First-principles data

We ran r²SCAN+rVV10 on Pd substituting for Ga in wurtzite GaAs in P63mc (1 in 18) (remark: doubtful: it includes the strain energy of another functional's geometry) and found that its ΔE_sub is 1.95 eV. When an As dopant on a S site (As_S) (site 2 of 6) in ordered WS₁.₅Te₀.₅ in P3m1 (site fraction 1/18) is calculated with SCAN (remark: doubtful: it includes the strain energy of another functional's geometry), the ΔE_sub is 1.77 eV. We ran r²SCAN on a Zn dopant on an Al site (Zn_Al) in LiCd₂AlSe₄ in I4̄ (site fraction 1/5) and found that its ΔE_sub is 2.25 eV. When Hf substituting for Al (site 2 of 2) in SrAl4O7 in C2/c (1 in 8) is calculated with GGA-PBEsol, the ΔE_sub is 1.73 eV.